DFT results

With TASK, we obtain for an O vacancy near the SiO2/4H-SiC(1-100) interface (2.0 Å into the amorphous SiO2 from interface 1, at a site bonded to 2 Si) (remark: one site in one model; shallow levels aren't counted; a nearby site is lower; a lower state of another sort isn't counted; the carrier is trapped on other atoms nearby) an equilibrium charge state for EF = E_VBM of 4H-SiC of 0.00 e and a q(EF = EC), 4H-SiC of -1 e.